First-principles data

HSE06 on r2SCAN geometries gives an In atom (bonded to 5 O at 2.07 to 2.18 Å) in amorphous-phase InGaZnO4 (defect-free quenched configuration #7) (remark: such values missed their lab check, which had only other elements; a learned potential made the glass) a ¹¹⁵In quadrupolar coupling constant C_Q of 179 MHz.
r2SCAN with semicore states predicts that an In atom (bonded to 5 O at 2.10 to 2.27 Å) in amorphous In-Ga-Zn oxide (In:Ga:Zn = 1:1:4) (defect-free, quenched sample 3) (remark: such values missed their lab check, which had only other elements; a learned potential made the glass) has a ¹¹⁵In quadrupolar coupling constant C_Q of -120 MHz.
LAK on r2SCAN geometries predicts that an In atom (bonded to 4 O; to 5 O without the defect; 2.53 Å from the defect) at an O vacancy (charge +2; the missing O was bonded to 4 In; nearest metals In at 2.5 Å, In at 2.6 Å, In at 2.6 Å, In at 2.8 Å and In at 3.3 Å) in amorphous-phase In2O3 (remark: such values missed their lab check, which had only other elements; a learned potential made the glass; the sign means little, as η is near 1) has a ¹¹⁵In quadrupolar coupling constant C_Q of 234 MHz.
LAK on r2SCAN geometries gives an In atom (bonded to 6 O; 3.70 Å from the defect) at interstitial H (charge -1; as H on metal; nearest metals In at 1.8 Å, In at 2.1 Å, In at 2.8 Å, In at 2.8 Å and In at 2.8 Å) in amorphous oxide with a metal composition of In:Ga:Zn = 10:1:1 (remark: such values missed their lab check, which had only other elements; a learned potential made the glass; usually not the lowest form at this charge) a ¹¹⁵In quadrupolar coupling constant C_Q of 184 MHz.
r2SCAN with semicore states predicts that an In atom (bonded to 5 O at 2.07 to 2.30 Å) in amorphous In-Ga oxide (In:Ga = 3:1) (defect-free, quenched sample 4) (remark: such values missed their lab check, which had only other elements; a learned potential made the glass) has a ¹¹⁵In quadrupolar coupling constant C_Q of 318 MHz.
LAK on r2SCAN geometries predicts that an In atom (bonded to 6 O at 2.16 to 2.33 Å) in amorphous In-Ga mixed oxide with a molar In-to-Ga ratio of 1:1 (defect-free quenched configuration #2) (remark: such values missed their lab check, which had only other elements; a learned potential made the glass) has a ¹¹⁵In quadrupolar coupling constant C_Q of 42 MHz.
r²SCAN predicts that an In atom (bonded to 6 O; 2.70 Å from the defect) at interstitial H (charge +1; as a hydroxyl; nearest metals Zn at 2.4 Å, Zn at 2.6 Å, In at 2.7 Å, In at 2.9 Å and Zn at 3.0 Å) in amorphous oxide with a metal composition of In:Ga:Zn = 5:1:6 (remark: such values missed their lab check, which had only other elements; a learned potential made the glass) has a ¹¹⁵In quadrupolar coupling constant C_Q of -223 MHz and a η (EFG) of 0.85.
HSE06 on r2SCAN geometries predicts that an In atom (bonded to 5 O; 2.89 Å from the defect) at interstitial H (charge -1; as a hydroxyl; nearest metals Zn at 2.4 Å, Zn at 2.5 Å, Zn at 2.6 Å, Zn at 2.6 Å and Zn at 2.7 Å) in amorphous In-Zn mixed oxide with a molar In-to-Zn ratio of 1:3 (remark: such values missed their lab check, which had only other elements; a learned potential made the glass; it may ionize in a larger cell; metals trap two of the electrons, and in HSE06 such forms are almost never as stable as charge +1; the sign means little, as η is near 1) has a ¹¹⁵In quadrupolar coupling constant C_Q of 93 MHz.
HSE06 on r2SCAN geometries gives an In atom (bonded to 5 O at 2.10 to 2.15 Å) in amorphous oxide with a metal composition of In:Ga:Zn = 2:1:2 (defect-free quenched configuration #3) (remark: such values missed their lab check, which had only other elements; a learned potential made the glass) a ¹¹⁵In quadrupolar coupling constant C_Q of 214 MHz.
r²SCAN gives an In atom (with a share of the trapped electrons; neighbours O at 2.14, 2.16 and 2.22 Å; nearest metal In at 2.72 Å; 3.39 Å from the defect) at interstitial H (charge -1; as a hydroxyl; nearest metals Zn at 2.5 Å, Zn at 2.6 Å, Ga at 2.7 Å, In at 2.8 Å and Ga at 3.0 Å) in amorphous oxide with a metal composition of In:Ga:Zn = 2:1:1 (remark: such values missed their lab check, which had only other elements; a learned potential made the glass; the structure isn't a minimum in HSE06; metals trap two of the electrons, and in HSE06 such forms are almost never as stable as charge +1; includes a lasting rearrangement of the glass) a ¹¹⁵In quadrupolar coupling constant C_Q of -314 MHz and a η (EFG) of 0.57.
LAK on r2SCAN geometries gives an In atom (bonded to 6 O; 3.75 Å from the defect) at interstitial H (charge -1; as a hydroxyl; nearest metals Ga at 2.4 Å, Zn at 2.6 Å, Zn at 2.8 Å, In at 2.9 Å and Ga at 3.0 Å) in amorphous oxide with a metal composition of In:Ga:Zn = 4:2:3 (remark: such values missed their lab check, which had only other elements; a learned potential made the glass; metals trap two of the electrons, and in HSE06 such forms are almost never as stable as charge +1) a ¹¹⁵In quadrupolar coupling constant C_Q of 150 MHz.
r²SCAN gives an In atom (bonded to 6 O; 3.81 Å from the defect) at an O vacancy holding one H (charge -1; as H on metal; the missing O was bonded to 1 In and 3 Ga; nearest metals Ga at 1.8 Å, Ga at 2.2 Å, In at 2.2 Å, Ga at 2.4 Å and Ga at 3.0 Å) in amorphous oxide with a metal composition of In:Ga:Zn = 1:3:2 (remark: such values missed their lab check, which had only other elements; a learned potential made the glass; metals trap two of the electrons, and in HSE06 such forms are almost never as stable as charge +1; includes a lasting rearrangement of the glass; the sign means little, as η is near 1) a ¹¹⁵In quadrupolar coupling constant C_Q of -172 MHz and a η (EFG) of 0.91.